Computed values

tetragonal ZnAl [P4/nmm, no. 129], neutral O_{i} defect, 32-atom cell; WC (remark: doubtful); density of states within about 0.4 eV of the Fermi level: 0.323 states/eV per atom
trigonal Hf3Zr3NiSb2 [P31m, no. 157], neutral V_{Sb} defect, 27-atom cell; DFT-HSE06; density of states within about 0.4 eV of the Fermi level: 0.621 states/eV per atom
La4CoPd [P2/m]; SOGGA; density of states within about 0.4 eV of the Fermi level: 1.077 states/eV per atom; energy of mixing from La2Pd and La2Co in the R-3m structure: -9.728 meV/atom
Ba2Au3Ga4Ge [C222]; rev-vdW-DF2; density of states within about 0.4 eV of the Fermi level: 0.489 states/eV per atom
tetragonal Zr4NbGa3 [I4/mcm, no. 140]; OFR2; density of states within about 0.4 eV of the Fermi level: 0.962 states/eV per atom
rhombohedral Li2OsCl6 [R-3, no. 148], Al_{Os} defect, 1 in 4; HSE06+D3(BJ); density of states within about 0.4 eV of the Fermi level: 0.102 states/eV per atom; spin polarisation near the Fermi level: -99.98 %; net spin moment of the cell: 7 μB; largest spin moment on one atom: 1.581 μB
HfCo2 [Fd-3m]; DFT (LDA); density of states within about 0.4 eV of the Fermi level: 1.278 states/eV per atom
tetragonal W2Si [I4/mcm, no. 140], neutral V_{Si} defect, 24-atom cell; DFT-PBEsol; density of states within about 0.4 eV of the Fermi level: 0.632 states/eV per atom
monoclinic CaAg6In6 [C2/m, no. 12], neutral V_{In} defect (site 2 of 3), 26-atom cell; DFT (LDA); density of states within about 0.4 eV of the Fermi level: 0.370 states/eV per atom
TaNbSi3C5 [P3m1], Sb substituting for Ta, 1 in 4; DFT-PBEsol; density of states within about 0.4 eV of the Fermi level: 0.334 states/eV per atom
rhombohedral YZr2Co9 [R3m, no. 160], neutral V_{Zr} defect (16-fold site), 36-atom cell; DFT-PBEsol; density of states within about 0.4 eV of the Fermi level: 1.328 states/eV per atom; spin polarisation near the Fermi level: -44.70 %; net spin moment of the cell: 27.84 μB; largest spin moment on one atom: 1.365 μB
Na2MnSnO4 [P2/m], neutral H interstitial, 32-atom cell; DFT (LDA); density of states within about 0.4 eV of the Fermi level: 0.083 states/eV per atom; spin polarisation near the Fermi level: 22.78 %; net spin moment of the cell: 19.8 μB; largest spin moment on one atom: 4.742 μB
trigonal Hf5TaC2 [P3m1, no. 156]; r²SCAN+SOC; density of states within about 0.4 eV of the Fermi level: 0.705 states/eV per atom
tetragonal PtPdNi2 [P4mm, no. 99]; DFT-r2SCAN; density of states within about 0.4 eV of the Fermi level: 1.041 states/eV per atom; spin polarisation near the Fermi level: -55.40 %; largest spin moment on one atom: 0.901 μB
BaCa2LaNi [P4/mmm], neutral Ni vacancy, 30-atom cell; DFT-HSE06; density of states within about 0.4 eV of the Fermi level: 0.744 states/eV per atom
trigonal CoPdNi [P3m1, no. 156]; BEEF-vdW; density of states within about 0.4 eV of the Fermi level: 1.225 states/eV per atom; spin polarisation near the Fermi level: -64.81 %; largest spin moment on one atom: 1.838 μB
tetragonal Ba2AgZn3Sb4 [P-4m2, no. 115], Sn_{Sb} defect (site 1 of 3), 25% Sn; optB88-vdW; density of states within about 0.4 eV of the Fermi level: 0.235 states/eV per atom
orthorhombic CaTi2O4 [Cmcm, no. 63], Zr_{Ti} defect, 1 in 12; r²SCAN+rVV10; density of states within about 0.4 eV of the Fermi level: 0.409 states/eV per atom
Ag2Cu7 [P-31m], neutral Ag vacancy, 27-atom cell; r²SCAN+D4+SOC; density of states within about 0.4 eV of the Fermi level: 0.281 states/eV per atom
triclinic BaSrSb2H2 [P1, no. 1]; DFT (LDA); density of states within about 0.4 eV of the Fermi level: 0.114 states/eV per atom
Nb3CrAl2C2 [P3m1], neutral Al-on-Nb antisite (site 3 of 3), 32-atom cell; optB88-vdW; density of states within about 0.4 eV of the Fermi level: 0.491 states/eV per atom
tetragonal CoSn2 [I4/mcm, no. 140], Al_{Co} defect, 1 in 8; DFT-HSE06; density of states within about 0.4 eV of the Fermi level: 0.385 states/eV per atom
Cu2C3S3 [P-1]; r²SCAN-L; density of states within about 0.4 eV of the Fermi level: 0.224 states/eV per atom
tetragonal Ba2LaTi2O7 [I4/mmm, no. 139], neutral V_{Ti} defect, 24-atom cell; WC; density of states within about 0.4 eV of the Fermi level: 0.517 states/eV per atom
orthorhombic LaCoGe2Si [Fmm2, no. 42]; DFT-HSE06; density of states within about 0.4 eV of the Fermi level: 0.270 states/eV per atom
cubic TiTaCr4 [F-43m, no. 216], neutral V_{Cr} defect, 24-atom cell; DFT-PBEsol; density of states within about 0.4 eV of the Fermi level: 0.854 states/eV per atom
triclinic Ba3Pt3Ga [P-1, no. 2]; DFT-PBEsol; density of states within about 0.4 eV of the Fermi level: 0.457 states/eV per atom
C15 NbCo2 [Fd-3m, no. 227], Mg_{Nb} defect, 1 in 8; DFT-HSE06; density of states within about 0.4 eV of the Fermi level: 0.502 states/eV per atom; spin polarisation near the Fermi level: 2.62 %; net spin moment of the cell: 34.63 μB; largest spin moment on one atom: 2.182 μB
rhombohedral La2AsTe [R-3m, no. 166], neutral V_{As} defect, 28-atom cell; HSE12; density of states within about 0.4 eV of the Fermi level: 0.348 states/eV per atom
tetragonal MgLa2Y [P4mm, no. 99]; DFT-HSE06; density of states within about 0.4 eV of the Fermi level: 1.066 states/eV per atom
hexagonal TiAl2 [P63/mmc, no. 194], neutral V_{Ti} defect, 36-atom cell; revTPSS; density of states within about 0.4 eV of the Fermi level: 0.513 states/eV per atom
B2 PdCu [Pm-3m], Ir substituting for Cu, 1 in 16; DFT-PBEsol; density of states within about 0.4 eV of the Fermi level: 0.900 states/eV per atom